First-principles data

Ti-Pd compound Ti2Pd5 (C2/c, No. 15) by DFT-r2SCAN -> permittivity at 633 nm (ε1) 3.6, permittivity at 633 nm (ε2) 26
Pd2ZrGa (Fm-3m) by DFT-r2SCAN -> permittivity at 633 nm (ε1) 3.1, permittivity at 633 nm (ε2) 9.5
Ca-Ni-Zn compound CaNiZn (C2/m, No. 12) by DFT-r2SCAN -> permittivity at 633 nm (ε1) -5.3, permittivity at 633 nm (ε2) 11
hafnium molybdenum boride (Hf2MoB2) (P4/mbm, No. 127) by DFT-r2SCAN -> permittivity at 633 nm (ε1) -0.89, permittivity at 633 nm (ε2) 14
scandium nickel boride (Sc3NiB7) (Cmcm, No. 63) by DFT-r2SCAN -> permittivity at 633 nm (ε1) 4.3, permittivity at 633 nm (ε2) 13
Ba-Ag-Al compound Ba2Ag2Al (C2/c, No. 15) by DFT-r2SCAN -> permittivity at 633 nm (ε1) -8.2, permittivity at 633 nm (ε2) 16
Y-Zr-Al compound YZr2Al (Cmcm, No. 63) by DFT-r2SCAN -> permittivity at 633 nm (ε1) -3.7, permittivity at 633 nm (ε2) 14
scandium monoselenide (ScSe) (P6_3/mmc, No. 194) by DFT-r2SCAN -> permittivity at 633 nm (ε1) 1.5, permittivity at 633 nm (ε2) 12